Simulation summary

PBE+D3(BJ) gives Hf₃ZrS₇Se (space group Cm) a distance from zirconium to the closest atom in its first coordination shell of 2.542 Å and a d_max from Zr to its first coordination shell of 2.680 Å. DFT-PBE gives HfZrSe₄ (space group Pc) a distance from zirconium to the closest atom in its first coordination shell of 2.606 Å and a d_max from Zr to its first coordination shell of 2.860 Å. DFT-PBEsol gives Zr₂TiTaSi₈ (space group P2) a distance from zirconium to the closest atom in its first coordination shell of 2.640 Å and a d_max from Zr to its first coordination shell of 2.892 Å. DFT (r2SCAN) gives ZrTaNb4N6 (space group C2/m) a distance from zirconium to the closest atom in its first coordination shell of 2.173 Å and a d_max from Zr to its first coordination shell of 2.259 Å. DFT (r2SCAN) gives ZrHfCN (space group Cm) a distance from zirconium to the closest atom in its first coordination shell of 2.292 Å and a d_max from Zr to its first coordination shell of 2.334 Å. r2SCAN+D3(BJ) predicts that HfZr₂TiSe₈ (space group P2/m) has a distance from zirconium to the closest atom in its first coordination shell of 2.661 Å and a d_max from Zr to its first coordination shell of 2.696 Å. DFT-PBEsol predicts that ZrS2 (space group P21/c) has a distance from zirconium to the closest atom in its first coordination shell of 2.477 Å and a d_max from Zr to its first coordination shell of 2.658 Å. DFT-PBEsol predicts that ZrTiO₄ (space group P2/c) has a distance from zirconium to the closest atom in its first coordination shell of 2.047 Å and a d_max from Zr to its first coordination shell of 2.109 Å. DFT-PBEsol gives HfZrTi2Si4 (space group Pm) a distance from zirconium to the closest atom in its first coordination shell of 2.668 Å and a d_max from Zr to its first coordination shell of 2.906 Å. DFT-PBEsol predicts that Cr₄ZrMo₃N₈ (space group Cm) has a distance from zirconium to the closest atom in its first coordination shell of 2.187 Å and a d_max from Zr to its first coordination shell of 2.281 Å. DFT-PBE gives Zr2TiNiSi4 (space group Pm) a distance from zirconium to the closest atom in its first coordination shell of 2.700 Å and a d_max from Zr to its first coordination shell of 3.476 Å. DFT-PBE gives Zr₂Ti₃N₅ (space group C2/m) a distance from zirconium to the closest atom in its first coordination shell of 2.200 Å and a d_max from Zr to its first coordination shell of 2.302 Å. DFT-PBE predicts that Zr₂NiP (space group P2₁/m) has a distance from zirconium to the closest atom in its first coordination shell of 2.674 Å and a d_max from Zr to its first coordination shell of 2.881 Å. DFT-PBEsol gives Pb₃ZrTi₂O₉ (space group Cm) a distance from zirconium to the closest atom in its first coordination shell of 1.969 Å and a d_max from Zr to its first coordination shell of 2.295 Å. DFT (r2SCAN) gives Zr5C2N3 (space group C2/m) a distance from zirconium to the closest atom in its first coordination shell of 2.288 Å and a d_max from Zr to its first coordination shell of 2.354 Å. PBE+D3(BJ) predicts that Hf₃ZrS₅Se₃ (space group Pm) has a distance from zirconium to the closest atom in its first coordination shell of 2.548 Å and a d_max from Zr to its first coordination shell of 2.684 Å. DFT-PBEsol predicts that ZrGe3Si2N8 (space group C2) has a distance from zirconium to the closest atom in its first coordination shell of 2.021 Å and a d_max from Zr to its first coordination shell of 2.048 Å. PBE+D3(BJ) gives ZrI₄ (space group C2/c) a distance from zirconium to the closest atom in its first coordination shell of 2.712 Å and a d_max from Zr to its first coordination shell of 3.030 Å. DFT-PBE gives ZrTi3Si4 (space group Pm) a distance from zirconium to the closest atom in its first coordination shell of 2.638 Å and a d_max from Zr to its first coordination shell of 2.873 Å. DFT-PBEsol predicts that HfZr₅N₆ (space group C2/m) has a distance from zirconium to the closest atom in its first coordination shell of 2.270 Å and a d_max from Zr to its first coordination shell of 2.299 Å. DFT-PBEsol gives HfZrTi₂O₈ (space group Pm) a distance from zirconium to the closest atom in its first coordination shell of 1.963 Å and a d_max from Zr to its first coordination shell of 2.114 Å. DFT-PBEsol gives Hf₂ZrTiO₈ (space group Pm) a distance from zirconium to the closest atom in its first coordination shell of 2.031 Å and a d_max from Zr to its first coordination shell of 2.291 Å. DFT-PBEsol gives Zr₂Ta₅C₇ (space group C2/m) a distance from zirconium to the closest atom in its first coordination shell of 2.265 Å and a d_max from Zr to its first coordination shell of 2.293 Å. DFT (r2SCAN) gives Co₄HfZrSi₄ (space group C2/m) a distance from zirconium to the closest atom in its first coordination shell of 2.872 Å and a d_max from Zr to its first coordination shell of 3.035 Å. DFT-PBEsol predicts that ZrTi₅N₆ (space group C2/m) has a distance from zirconium to the closest atom in its first coordination shell of 2.192 Å and a d_max from Zr to its first coordination shell of 2.192 Å. DFT (r2SCAN) predicts that MgZrO₃ (space group Cm) has a distance from zirconium to the closest atom in its first coordination shell of 1.988 Å and a d_max from Zr to its first coordination shell of 2.302 Å. DFT (LDA) gives Zr₂HfTiO₈ (space group P1) (remark: doubtful) a distance from zirconium to the closest atom in its first coordination shell of 2.034 Å. DFT (r2SCAN) predicts that ZrTiGe₂Si₂ (space group P2) has a distance from zirconium to the closest atom in its first coordination shell of 2.675 Å and a d_max from Zr to its first coordination shell of 3.371 Å. DFT-PBEsol predicts that ZrGeSi2O8 (space group C2) has a distance from zirconium to the closest atom in its first coordination shell of 1.940 Å and a d_max from Zr to its first coordination shell of 1.942 Å. DFT-PBE predicts that ZrW₂Mo (space group P2/m) has a distance from zirconium to the closest atom in its first coordination shell of 2.780 Å and a d_max from Zr to its first coordination shell of 2.842 Å. DFT-PBE predicts that CuZr (space group Cm) has a distance from zirconium to the closest atom in its first coordination shell of 2.712 Å and a d_max from Zr to its first coordination shell of 3.312 Å. DFT-PBEsol gives Hf₂Zr₃Ti₂N₇ (space group C2/m) a distance from zirconium to the closest atom in its first coordination shell of 2.242 Å and a d_max from Zr to its first coordination shell of 2.300 Å.